Computed values

Formula	System	Theory	Remark	Difference in vacancy-mediated diffusion activation energy from Cu self-diffusion, taken as barrier difference less vacancy binding energy [eV]
Bi_Cu in a-Cu₅₀Ta₅₀	site average	RPBE on r2SCAN geometries	the same calculation in r2SCAN missed its lab check; a learned potential made the glass; only 1 site gave a value; sites were chosen for an easy hop of the host's atom	-0.29